Within r2SCAN+rVV10, HgZnTe2 (space group I-42d) is found to have a volumetric mass density of 6.94 g/cm3, an energy relative to competing phases of 3 meV atom⁻¹ and an atomisation energy per atom of 2.20 eV/atom.
Within r2SCAN+rVV10, orthorhombic CuF2O2Rb3 (space group Immm) is found to have a volumetric mass density of 4.15 g/cm3, an energy relative to competing phases of 30 meV atom⁻¹ and an atomisation energy per atom of 3.75 eV/atom.
Within DFT (r2SCAN), tetragonal CTa3V3 (space group I4_1/amd) is found to have a volumetric mass density of 11.68 g/cm3, an energy relative to competing phases of 166 meV atom⁻¹, an atomisation energy per atom of 6.70 eV/atom and a D(EF) of 0.50 per eV per atom.
Within DFT (r2SCAN), In2AlF9 (space group P321) is found to have a volumetric mass density of 3.85 g/cm3, an energy relative to competing phases of 27 meV atom⁻¹ and an atomisation energy per atom of 4.49 eV/atom.
monoclinic Cr2O10TiV2 (space group P2_1/c) was studied in r2SCAN+U, where its volumetric mass density equals 4.10 g/cm3 and its energy relative to competing phases equals 23 meV atom⁻¹.
cubic Lu2S4Zn (space group Fd-3m) was studied in r2SCAN+rVV10, where its volumetric mass density equals 5.83 g/cm3, its energy relative to competing phases equals 22 meV atom⁻¹ and its atomisation energy per atom equals 5.23 eV/atom.
Within DFT (r2SCAN), NdCd3P3 (space group P63/mmc) is found to have a volumetric mass density of 5.70 g/cm3 and an energy relative to competing phases of -14 meV atom⁻¹.
TaNi2Te2 (space group Pnma) was studied in DFT (r2SCAN), where its volumetric mass density equals 8.84 g/cm3, its energy relative to competing phases equals 12 meV atom⁻¹, its atomisation energy per atom equals 4.75 eV/atom and its D(EF) equals 0.48 per eV per atom.
monoclinic HgMo5O32TaY9 (space group P2) was studied in DFT (PBEsol), where its volumetric mass density equals 6.05 g/cm3 and its energy relative to competing phases equals 25 meV atom⁻¹.
Cd4BeTe5 (space group I-4) was studied in r2SCAN+rVV10, where its volumetric mass density equals 5.74 g/cm3, its energy relative to competing phases equals 11 meV atom⁻¹ and its atomisation energy per atom equals 2.65 eV/atom.
tetragonal CdLi2MgP2 (space group P-4m2) was studied in DFT (r2SCAN), where its volumetric mass density equals 3.21 g/cm3, its energy relative to competing phases equals 1 meV atom⁻¹ and its atomisation energy per atom equals 2.85 eV/atom.
cubic As4Sn3 (space group P-43m) was studied in DFT (r2SCAN), where its volumetric mass density equals 5.54 g/cm3, its energy relative to competing phases equals 2 meV atom⁻¹ and its atomisation energy per atom equals 3.10 eV/atom.
Within DFT (r2SCAN), CoBeB (space group P-62m) is found to have a volumetric mass density of 5.65 g/cm3, an atomisation energy per atom of 5.13 eV/atom and a D(EF) of 0.271 per eV per atom.
Within r2SCAN+U, Ti2O3 (space group Pbcn) is found to have a volumetric mass density of 4.57 g/cm3 and an energy relative to competing phases of 22 meV atom⁻¹. Experiment gives Ti2O3 (corundum, R-3c) a density of 4486 kg/m³ (calculated density).
Within r2SCAN+rVV10, monoclinic AsS3Sc (space group P2_1/m) is found to have a volumetric mass density of 3.37 g/cm3, an energy relative to competing phases of 114 meV atom⁻¹ and an atomisation energy per atom of 4.38 eV/atom.
monazite-type anhydrous calcium sulfate (space group P2_1/c) was studied in r2SCAN+rVV10, where its volumetric mass density equals 2.99 g/cm3 and its atomisation energy per atom equals 5.20 eV/atom. Experiment gives CaSO4 (Cmcm) a density of 2.96 g/cm³ (anhydrous) and a cohesive energy of 2887.8 kJ/mol (298 K, enthalpy of atomisation at 298.15 K).
cubic La4Si3 (space group I-43d) was studied in hybrid DFT (HSE06), where its volumetric mass density equals 5.23 g/cm3 and its energy relative to competing phases equals -5 meV atom⁻¹.
Within DFT (r2SCAN), monoclinic InIrNa2S4 (space group P2/c) is found to have a volumetric mass density of 5.14 g/cm3, an energy relative to competing phases of 4 meV atom⁻¹ and an atomisation energy per atom of 3.92 eV/atom.
trigonal ScSe3Sn (space group P-31m) was studied in r2SCAN+rVV10, where its volumetric mass density equals 4.93 g/cm3, its energy relative to competing phases equals 144 meV atom⁻¹ and its atomisation energy per atom equals 4.23 eV/atom.
monoclinic AlInSe3 (space group Cm) was studied in r2SCAN+rVV10, where its volumetric mass density equals 4.69 g/cm3, its energy relative to competing phases equals 28 meV atom⁻¹ and its atomisation energy per atom equals 3.72 eV/atom.
cubic caesium potassium antimonide was studied in r2SCAN+rVV10, where its volumetric mass density equals 3.54 g/cm3, its energy relative to competing phases equals -33 meV atom⁻¹ and its atomisation energy per atom equals 1.95 eV/atom.
Within DFT (r2SCAN), TlPbAl3SiO8 (space group Pc) is found to have a volumetric mass density of 5.31 g/cm3 and an atomisation energy per atom of 5.78 eV/atom.
rhombohedral S3ScSn (space group R3) was studied in r2SCAN+rVV10, where its volumetric mass density equals 3.84 g/cm3 and its atomisation energy per atom equals 4.65 eV/atom.
hexagonal Bi3O13PbSi3Y (space group P6_3) was studied in DFT (r2SCAN), where its volumetric mass density equals 6.98 g/cm3, its energy relative to competing phases equals 15 meV atom⁻¹ and its atomisation energy per atom equals 5.48 eV/atom.
Li2Rh2H3 (space group Cmmm) was studied in DFT (r2SCAN), where its volumetric mass density equals 6.47 g/cm3, its energy relative to competing phases equals 97 meV atom⁻¹ and its D(EF) equals 0.34 per eV per atom.
Within r2SCAN+rVV10, monoclinic Po2Te3 (space group C2/m) is found to have a volumetric mass density of 7.82 g/cm3, an energy relative to competing phases of 43 meV atom⁻¹, an atomisation energy per atom of 2.46 eV/atom and a D(EF) of 0.38 per eV per atom.
Within DFT (PBEsol), hexagonal N2TaW (space group P-6m2) is found to have a volumetric mass density of 15.79 g/cm3, an energy relative to competing phases of 160 meV atom⁻¹ and a D(EF) of 0.40 per eV per atom.
Within DFT (r2SCAN), Ge2Si2OS7 (space group I41/a) is found to have a volumetric mass density of 2.51 g/cm3, an energy relative to competing phases of 50 meV atom⁻¹ and an atomisation energy per atom of 4.20 eV/atom.
Within DFT (r2SCAN), Y4Mg3In14Sn3N24 (space group P3) is found to have a volumetric mass density of 6.20 g/cm3, an energy relative to competing phases of 48 meV atom⁻¹ and an atomisation energy per atom of 4.21 eV/atom.
Hf3As4 (space group I-43d) was studied in hybrid DFT (HSE06), where its volumetric mass density equals 10.45 g/cm3 and its energy relative to competing phases equals 108 meV atom⁻¹.
cubic BaO6Sn2Tl (space group Fm-3m) was studied in r2SCAN+rVV10, where its volumetric mass density equals 8.22 g/cm3, its energy relative to competing phases equals 124 meV atom⁻¹, its atomisation energy per atom equals 4.73 eV/atom and its D(EF) equals 0.18 per eV per atom.
monoclinic Cs2Hg3SiTe6 (space group C2/c) was studied in DFT (r2SCAN), where its volumetric mass density equals 5.71 g/cm3, its energy relative to competing phases equals 11 meV atom⁻¹ and its atomisation energy per atom equals 2.28 eV/atom.